Calculated properties

According to DFT-r2SCAN, SiO2 (P21/c) (biaxial ε_∥ = -2.25%, (100) plane) has a softest optical mode frequency at q = 0 (negative if unstable) of 27.51 1/cm.

At the DFT-r2SCAN level, Al2O3 (Pna21) shows an optical transition energy (median) of 14.00 eV.

At the DFT-r2SCAN level, In2Ti2O7 (C2/m) (-1% biaxial strain in the (001) plane) shows an average volume per atom of 13.6 Å³ per atom.

According to DD-r2SCANH, LaSH (P-6m2) (under 12 GPa pressure) has a computed electronic band gap of 3.07 eV.